Simulation summary

corundum-type gallium(III) oxide, Ti on the Ga site (Ti_Ga), charge state +1, free-carrier scattering neglected, defect concentration 1 × 10²⁰ cm⁻³ | PBEsol (partly with r2SCAN force constants) + T-matrix and Boltzmann transport (remark: the same calculation in r2SCAN missed its lab check on dopants that give free carriers; the defect's scattering is probably a little low) | mean phonon-defect scattering rate τ⁻¹ at a frequency of 1.5 THz 0.29 ns⁻¹ | mean phonon-defect scattering rate τ⁻¹ at a frequency of 2 THz 1.1 ns⁻¹ | mean phonon-defect scattering rate τ⁻¹ at a frequency of 3 THz 12 ns⁻¹ | mean phonon-defect scattering rate τ⁻¹ at a frequency of 4 THz 34 ns⁻¹ | mean phonon-defect scattering rate τ⁻¹ at a frequency of 6 THz 32 ns⁻¹ | mean phonon-defect scattering rate τ⁻¹ at a frequency of 8 THz 87 ns⁻¹
4H-silicon carbide, Al on the C site (Al_C), 4H phase, 1×10²⁰ defects/cm³ on C h sites, +1 charge state, spin moment 2 μB each, excluding scattering by free carriers | r2SCAN + T-matrix and Boltzmann transport (remark: this method missed its lab check on dopants that give free carriers; the defect's scattering is probably a little low; leaves out scattering by the defect's spin or reorientation) | mean phonon-defect scattering rate τ⁻¹ at a frequency of 2 THz 0.92 ns⁻¹ | mean phonon-defect scattering rate τ⁻¹ at a frequency of 3 THz 5.9 ns⁻¹ | mean phonon-defect scattering rate τ⁻¹ at a frequency of 4 THz 38 ns⁻¹ | mean phonon-defect scattering rate τ⁻¹ at a frequency of 6 THz 280 ns⁻¹ | mean phonon-defect scattering rate τ⁻¹ at a frequency of 8 THz 230 ns⁻¹ | mean phonon-defect scattering rate τ⁻¹ at a frequency of 12 THz 140 ns⁻¹